Q: What does DFT-HSE06 give for La2GdAl3Te6 (P1) (remark: doubtful: it includes the strain energy of another functional's geometry)?
A: The mixing enthalpy with respect to Pm LaAlTe$_2$ and Pm GdAlTe$_2$ is 2.895 meV/atom.

Task: estimate the TPSSh result for LaGd$_2$Al$_3$Te$_6$ (No. 1) (remark: doubtful: it includes the strain energy of another functional's geometry).
Answer: mixing enthalpy with respect to Pm LaAlTe$_2$ and Pm GdAlTe$_2$ 3.627 meV/atom